{"compound": "hexagonal Sc6Sn2As", "space_group": "P-62m", "method": "DFT (r2SCAN)", "ρλ product along the least favorable axis [×10⁻¹⁶ Ω m²]": 37.2, "degree of spin polarization of the current [%]": 31}
{"compound": "monoclinic Sr6RhAu3", "space_group": "P21/c", "method": "DFT (r2SCAN)", "ρλ product along the least favorable axis [×10⁻¹⁶ Ω m²]": 77.5}
{"compound": "orthorhombic Mn2RuSi", "space_group": "Pmm2", "method": "DFT (r2SCAN)", "ρλ product along the least favorable axis [×10⁻¹⁶ Ω m²]": 56.5}
{"compound": "trigonal LaBi2O6", "space_group": "P-31m", "method": "DFT (r2SCAN)", "ρλ product along the least favorable axis [×10⁻¹⁶ Ω m²]": 132}
{"compound": "orthorhombic CuIn2", "space_group": "Fddd", "method": "DFT (r2SCAN)", "ρλ product along the least favorable axis [×10⁻¹⁶ Ω m²]": 12.5}
{"compound": "monoclinic CaAg2RhF8", "space_group": "P2/m", "method": "DFT (r2SCAN)", "ρλ product along the least favorable axis [×10⁻¹⁶ Ω m²]": 188, "degree of spin polarization of the current [%]": -100}
{"compound": "tetragonal SrCu2Si2", "space_group": "I4/mmm", "method": "DFT (r2SCAN)", "ρλ product along the least favorable axis [×10⁻¹⁶ Ω m²]": 13.9}
{"compound": "monoclinic RhIrBi6", "space_group": "C2/m", "method": "r2SCAN+rVV10", "ρλ product along the least favorable axis [×10⁻¹⁶ Ω m²]": 243}
{"compound": "tetragonal Y2ScPd", "space_group": "P4/mmm", "method": "DFT (r2SCAN)", "ρλ product along the least favorable axis [×10⁻¹⁶ Ω m²]": 24.1, "degree of spin polarization of the current [%]": 2}
{"compound": "monoclinic Ca3Mg7Sn4", "space_group": "C2/m", "method": "DFT (r2SCAN)", "ρλ product along the least favorable axis [×10⁻¹⁶ Ω m²]": 54.4}
{"compound": "tetragonal Ag3Au4Ge", "space_group": "I4/mmm", "method": "DFT (r2SCAN)", "ρλ product along the least favorable axis [×10⁻¹⁶ Ω m²]": 16.8}
{"compound": "tetragonal LaCu2Sn2", "space_group": "I4/mmm", "method": "DFT (r2SCAN)", "ρλ product along the least favorable axis [×10⁻¹⁶ Ω m²]": 18.8}